First-principles data

When Ga₃ZnSr₂ in Pmm2 is calculated with PBEsol (remark: doubtful: it relaxed to a cell whose proportions differ from the given one's by over 8%), the density of states within about 0.2 eV of the Fermi level is 0.646 states/eV per atom, the Drude plasma energy (mean over directions) is 4.194 eV and the resistivity times mean free path, ρλ (mean over directions) is 16.01 10⁻¹⁶ Ω m². We ran PBEsol on Ni₂Nb in Immm (under biaxial strain of +2.4% in the (001) plane) and found that its density of states within about 0.2 eV of the Fermi level is 0.737 states/eV per atom, its mean Fermi velocity is 3.782 10⁵ m/s, its energy relative to the unstrained cell is 15.96 meV/atom and its mean in-plane stress, positive in tension is 8.251 GPa. When CoTaNb in Imma (at the lattice parameters of NbTaV) is calculated with HSE06, the density of states within about 0.2 eV of the Fermi level is 0.486 states/eV per atom, the spin polarisation near the Fermi level is 28.78 % and the largest spin moment on one atom is 1.981 μB. We ran r²SCAN on CuInMg in P4/nmm (remark: doubtful) and found that its density of states within about 0.2 eV of the Fermi level is 0.313 states/eV per atom. When Y4RuZn3 in P4/mmm (on the lattice of Y4RuCu3) is calculated with rev-vdW-DF2, the density of states within about 0.2 eV of the Fermi level is 0.869 states/eV per atom. When Cr₄NbHf in F4̄3m (under biaxial strain of +1.5% in the (110) plane) is calculated with PBEsol, the density of states within about 0.2 eV of the Fermi level is 0.648 states/eV per atom, the energy relative to the unstrained cell is 6.467 meV/atom and the mean in-plane stress, positive in tension is 4.813 GPa. When Hf3Se in Cmcm is calculated with r2SCAN+rVV10, the density of states within about 0.2 eV of the Fermi level is 0.556 states/eV per atom. When AuCaSr₃ in Pm3̄m is calculated with r²SCAN, the density of states within about 0.2 eV of the Fermi level is 0.833 states/eV per atom, the Drude plasma energy (mean over directions) is 3.163 eV and the resistivity times mean free path, ρλ (mean over directions) is 24.61 10⁻¹⁶ Ω m².